Task: estimate the HSE06 result for hexagonal Al3C3Sc [P6_3/mmc, No. 194].
Answer: calculated direct band gap 2.323 eV and harmonic mean of the directional hole effective masses 0.328 m_e

Q: What does GLLB-SC give for orthorhombic ordered SrSe0.25Te0.75 [Cmmm, No. 65] (remark: doubtful)?
A: The CBM effective mass is 0.38 m_e.

Task: estimate the PET-MAD-S 1.6 (machine-learned potential) result for AlNbCN [P-6m2] (remark: without LO-TO splitting).
Answer: top zone-centre optical mode 795 1/cm

Task: estimate the GAM result for tetragonal Co4InSbSn2 [I4/mmm, No. 139] (on the lattice of Ag4InSn2Sb).
Answer: electronic DOS in a window of about ±0.2 eV centered on the Fermi energy 2.504 states/eV per atom, spin polarisation near the Fermi level -77.53 % and maximum site-projected spin moment 1.900 Bohr magnetons

Q: What does TASK give for orthorhombic AgSe3SrY [Cmcm, No. 63] (+1.5% biaxial strain in the (100) plane)?
A: The calculated direct band gap is 2.646 eV.

Task: estimate the MS0 result for orthorhombic CuGa2Zn [Cmcm, No. 63] (-3% biaxial strain in the (010) plane, other dimensions held).
Answer: electronic DOS in a window of about ±0.2 eV centered on the Fermi energy 0.232 states/eV per atom

Q: What does vdW-DF2 give for monoclinic Br2FeI2Li [C2, No. 5] (+0.75% biaxial strain in the (001) plane)?
A: The net magnetic moment μ is 0.0 μB per atom.

Q: What does rev-vdW-DF2 give for orthorhombic MoNbSe4 [Amm2, No. 38] (remark: doubtful: it includes the strain energy of another functional's geometry)?
A: The energy relative to the Pmmn ordering is 2.789 meV atom⁻¹.

Q: What does LDA give for NbSbO5 [P4/nmm]?
A: The calculated direct band gap is 2.309 eV.

Q: What does PET-OMat-S (machine-learned potential) give for hexagonal H3KPt [P6_3/mmc, No. 194]?
A: The average volume per atom is 16 Å³ per atom.

Task: estimate the r²SCAN+D3(BJ) result for tetragonal IrO10Si4 [P4/ncc, No. 130].
Answer: harmonic mean of the directional hole effective masses 3.463 m_e

Q: What does PET-OMat-S (machine-learned potential) give for TiTa4Mo [F-43m]?
A: The K_0 is 171 GPa.

Task: estimate the WC result for tetragonal MnPd4W [P4/mmm, No. 123] (remark: not the ground state).
Answer: electronic DOS in a window of about ±0.2 eV centered on the Fermi energy 0.559 states/eV per atom, spin polarisation near the Fermi level 3.65 % and maximum site-projected spin moment 3.866 Bohr magnetons

Q: What does TM give for hexagonal AuInNiPd3 [P-6m2, No. 187] (remark: doubtful: the average over energy may be far from the value at the Fermi level itself, and can even change the other way)?
A: The electronic DOS in a window of about ±0.2 eV centered on the Fermi energy is 0.458 states/eV per atom.

Q: What does PBEsol give for rhombohedral CoO3Pd [R3c, No. 161] (R3 order with 100% unlike pairs)?
A: The electronic DOS in a window of about ±0.4 eV centered on the Fermi energy is 0.615 states/eV per atom and the energy relative to the R-3 ordering is 35.68 meV atom⁻¹.

Q: What does PBEsol give for monoclinic Al7Nb2Ni2Ta [Cm, No. 8]?
A: The ΔH_f is -0.3 eV per atom.

Task: estimate the LDA result for tetragonal AlNb4Ti5 [P4/mmm, No. 123].
Answer: electronic DOS in a window of about ±0.2 eV centered on the Fermi energy 1.686 states/eV per atom

Task: estimate the LDA result for TiPtSn2S8 [P2/m] (remark: doubtful: the gap is so narrow that the bands may be inverted).
Answer: harmonic mean of the directional hole effective masses 0.795 m_e

Task: estimate the r²SCAN+SOC result for TiRhP [Pnma] (remark: doubtful: it includes the strain energy of another functional's geometry).
Answer: ΔH_f -1.3 eV per atom

Task: estimate the PBEsol result for orthorhombic ordered In0.5Ga0.5P [Pmm2, No. 25].
Answer: electronic DOS in a window of about ±0.2 eV centered on the Fermi energy 0.356 states/eV per atom and average v_F 10.21 10⁵ m/s

Task: estimate the MACE-MPA-0 (machine-learned potential) result for monoclinic CdO4SnZn2 [P2/m, No. 10].
Answer: ΔH_f -1.2 eV per atom

Q: What does PET-OMat-S (machine-learned potential) give for spinel Cr2CuSe4 (-1.5% uniaxial strain along [111])?
A: The energy difference ΔE with respect to the unstrained lattice is 0.907 meV atom⁻¹ and the applied uniaxial stress (σ > 0 for tension) is -1.076 GPa.

Task: estimate the PBEsol result for Sn3GeSi2 [C222] (remark: doubtful: it relaxed to a cell whose proportions differ from the given one's by over 8%).
Answer: average volume per atom 27 Å³ per atom

Q: What does PBEsol give for rhombohedral ordered Mg0.5Zn0.5S0.25Se0.75 [R3m, No. 160]?
A: The calculated direct band gap is 1.529 eV.